Task: estimate the hybrid DFT (HSE06) result for Zn on Ga's site in InGaZnO4 (P2/m) (Ga and Zn ordered in rows, charge +1, spin 1, about Cs symmetry, nucleus: In with 6 O at 2.16 to 2.23 Å, 4.68 Å from the atom with the most spin) (remark: the isotropic part lacks core polarization).
Answer: isotropic ¹¹⁵In hyperfine coupling a -10.8 MHz and axial ¹¹⁵In hyperfine coupling b (A∥ = a + 2b) 0.23 MHz

Task: estimate the r²SCAN-D4//ωB97X-D3(BJ) result for gaseous SiH3 (name: silyl radical) (remark: not checked against measurements).
Answer: vertical ionization energy 9.08 eV, vertical electron affinity 0.80 eV and anion vertical detachment energy 1.72 eV

Task: estimate the DD-r²SCAN result for interstitial Ni in wurtzite GaN (P63mc) (in its lowest form at each charge) (remark: not checked against measurements).
Answer: lowest principal value of the elastic dipole (positive if it expands the crystal) (charge +2, Fermi level at the valence band top) 5.7 eV, middle principal value of the elastic dipole (positive if it expands the crystal) (charge +2, Fermi level at the valence band top) 16.2 eV and highest principal value of the elastic dipole (positive if it expands the crystal) (charge +2, Fermi level at the valence band top) 16.2 eV

Q: What does DFT (r2SCAN) give for chlorine displaced off-center from the vanadium lattice site in VSi2 (P6_222) (remark: not checked against measurements)?
A: The formation energy relative to that of Cl's most stable site (extreme V-rich limit, where a native defect costs no energy) is 4.34 eV, the formation energy relative to that of Cl's most stable site (extreme Si-rich limit, where a native defect costs no energy) is 0.00 eV and the formation energy relative to that of Cl's most stable site (chemical potentials midway between their two extremes) is 1.71 eV.

Task: estimate the r²SCAN+rVV10 result for one Ni atom on free-standing pristine monolayer 1T-PtS2 (remark: this method missed its lab check).
Answer: binding energy (at its deepest site, against the free atom, positive if bound) 2.92 eV and energy relative to bulk Ni (at its deepest site) 1.93 eV

Q: What does HSE06 ΔSCF on r²SCAN+rVV10 geometries give for an O atom (in C2H7HfO3Zn; bonded to H and Hf; accepting an H bond from O) of the adsorbed product of the step Hf-O-H* + ZnEt2 → Hf-O-ZnEt* + C2H6 (earlier: HfCl4 binds at O-H and loses Cl as HCl, then H2O replaces the grafted group's Cl with OH, releasing HCl (three times)) on (101) face of alpha-cristobalite SiO2 carrying 4.9 hydroxyls per square nanometre as single silanols (coverage 0.61 per nm²) (remark: its lab check passed, but had no case like this; the product may have lower forms)?
A: The core-level O 1s binding energy (from the vacuum level of the adsorbate-free surface, calibrated to one measured line) is 537.71 eV and the core-level O 1s binding-energy shift (relative to the substrate's own line) is -0.24 eV.

Q: What does r²SCAN+rVV10 give for a surface Ni atom (bonded to 4 Si, and to C and Al of the adsorbate; 0.3 Å above the adsorbate-free surface's top heavy atom) beside intact adsorbed AlMe3 on pristine (010) facet of Pnma NiSi (smallest lattice constant b) (coverage 0.89 per nm²) (remark: the thin slab distorts; the surface is metastable, as it has a lower form; at best metastable, as a reacted form is lower)?
A: The shortest bond length Ni-Si is 2.24 Å, the longest bond length Ni-Si is 2.39 Å, the bond length Ni-C (to the adsorbate) is 2.20 Å and the bond length Ni-Al (to the adsorbate) is 2.40 Å.

Task: estimate the DFT (PBEsol) result for the Cu_n cluster (n = 4) on Si(100)-(2×1) precovered with one NH2 + H pair per dimer, all NH2 on a single side of the dimer row (lowest form found, unreacted with the surface) (remark: the same calculation in r2SCAN+rVV10 missed its lab check; an atom lies within the surface; may include a change of the surface itself; includes the cost of raising sunken adatoms to the surface; rests on an intact structure that is metastable against reacting with the surface).
Answer: energy to detach one atom as an isolated adatom 0.47 eV

Task: estimate the transition-state theory on rev-vdW-DF2//r²SCAN+rVV10 result for dimethylbis(methylcyclopentadienyl)hafnium adsorbed on amorphous TiO2 with 4.1 OH per nm² (1.46 nm² cell, gas at 10 Pa) (remark: not checked against measurements; one patch of a glass that a learned potential made).
Answer: log10 of the equilibrium fractional coverage by the intact molecule, ignoring reactions (250 °C) -5.2

Q: What does RPBE ΔSCF on r²SCAN+rVV10 geometries give for an Al atom (in C4H10Al; bonded to 2 C, and to 4 Mo of the surface) of reacted AlEt3 (split into C4H10Al (on Mo) and C2H5 (on Mo)) on bare Mo(110) (coverage 0.89 per nm²) (remark: its lab check passed, but had no case like this; its calibration, in a metal, may not carry over; other products may be lower)?
A: The core-level Al 2p3/2 binding energy (from the Fermi level, calibrated to one measured line) is 72.20 eV.

Q: What does r²SCAN+rVV10 give for one NH3 molecule in non-crystalline Si4O5N2 (at one cell's bottleneck, in a ring of 7 Si, 2 N and 5 O atoms, centred 1.79 Å from the nearest atom of the undisturbed glass, closest contact N to Si 1.80 Å, at the transition state) (remark: a learned potential made the glass; bonds of the glass change)?
A: The Bader charge of the molecule is 0.01 e, the longest bond length in the molecule is 1.025 Å, the largest displacement of an atom of the glass is 0.56 Å and the strain energy of the glass is 2.47 eV.

Q: What does r²SCAN+rVV10 give for a free-standing slab model of the (101) surface of polar orthorhombic Pmn2_1 HfO2 containing 5 cation layers (indexed on a 3.4 × 5.1 × 3.8 Å cell, bare, faces named by its polarization as cut) (remark: not checked against measurements; the film left that phase as it relaxed, and what it became depends on the search)?
A: The excess energy per surface area (mean of both faces, relative to the crystal) is 1.773 J/m², the energy relative to the bulk monoclinic (P21/c) phase is 688.3 meV per cation and the vacuum level at the polarization's positive face minus that at its negative face is -0.04 eV.

Q: What does optB88-vdW//rev-vdW-DF2 give for the reaction Ru(acac)3(g) + 9/2 N2H4(g) → Ru(s) + 9 HCN(g) + 6 CO(g) + 15 H2(g) (acac: acetylacetonate) (remark: this method missed its lab check, putting depositions too far uphill)?
A: The electronic reaction energy is 18.77 eV, the reaction free energy with each gas at 1 bar (200 °C) is -2.06 eV, the reaction free energy with each gas at 1 bar (300 °C) is -5.51 eV and the reaction free energy with each gas at 1 bar (400 °C) is -8.98 eV.

Task: estimate the hybrid DFT (HSE06) result for O vacancy with added H near the amorphous Al2O3/amorphous InGa3Zn2O8 interface (0.4 Å into the amorphous Al2O3 from interface 2) (remark: one site in one model).
Answer: net spin moment (charge state +1) 0.00 μB, length of the H atom's shortest bond, to Al (charge state +1) 1.606 Å and intrinsic atomic orbital (IAO) charge of the H atom (charge state +1) -0.21 e

Task: estimate the scalar-relativistic LDA result for the Rh–Pt pair (neutral atoms, isolated) (lowest electronic state found, head-on collision, by centre-of-mass energy) (remark: not checked against measurements; lacks spin-orbit coupling, which matters here).
Answer: distance of closest approach (at 1 eV) 1.747 Å, distance of closest approach (at 3 eV) 1.699 Å, distance of closest approach (at 10 eV) 1.586 Å, distance of closest approach (at 30 eV) 1.419 Å and distance of closest approach (at 100 eV) 1.186 Å

Q: What does ωB97M-V//r²SCAN+rVV10 give for BF3 adsorbate on a hydroxylated α-Al2O3(0001) surface with a bridging OH coverage of 15.3 per nm² (coverage 0.73 per nm², intact) (remark: not checked against measurements)?
A: The adsorption energy (negative if bound) is -1.55 eV.